Simulation summary

We ran r2SCAN on orthorhombic Ga2PtNi3 (space group Cmmm, no. 65) and found that its mean atomic volume is 12.3 Å³/atom.
When cubic AmFeLaKO6 (space group F-43m, no. 216) is calculated with r2SCAN+U, the mean atomic volume is 13.5 Å³/atom.
We ran r2SCAN+rVV10 on La3AlVSe7 (space group P63) and found that its mean atomic volume is 25.5 Å³/atom.
When monoclinic Ni2Y2La (space group C2/c, no. 15) is calculated with r2SCAN, the mean atomic volume is 24.1 Å³/atom.
When NaLiP2O6 (space group C2/c) is calculated with r2SCAN, the mean atomic volume is 11.4 Å³/atom.
We ran r2SCAN on rhombohedral Ru3NiLa2 (space group R-3m, no. 166) and found that its mean atomic volume is 18.2 Å³/atom.
When K2Ce2MnSe6 (space group C2/m) is calculated with r2SCAN+rVV10, the mean atomic volume is 30.5 Å³/atom.
We ran r2SCAN on tetragonal CuPd2Nb3 (space group P4/mmm, no. 123) and found that its mean atomic volume is 15.7 Å³/atom.